## α-lithium aluminate, biaxially strained by +0.5% in the (0001) plane
PBEsol results
minimum optical phonon frequency ω_min at the Γ point (imaginary modes negative): 252.2 cm^-1
average electronic part of the relative permittivity: 3.121

## Na₂OSe (space group P6₃mc, no. 186)
SevenNet-l3i5 (machine-learned potential) results
remark: without LO-TO splitting
highest Γ-point phonon frequency: 568 cm^-1